compound  space group  system  theory  result
bixbyite yttrium(III) oxide  -  interstitial Ni  DD-RSH-CAM  nearest-neighbor Ni-O distance (charge state -2) 1.84 angstrom; nearest-neighbor Ni-O distance (charge state -3) 1.85 angstrom
YAG (yttrium aluminum garnet)  Ia-3d  interstitial Ni  HSE  nearest-neighbor Ni-O distance (charge state +3) 1.73 angstrom; nearest-neighbor Ni-O distance (charge state +2) 1.86 angstrom; nearest-neighbor Ni-O distance (charge state +1) 1.86 angstrom; nearest-neighbor Ni-O distance (charge state 0) 1.78 angstrom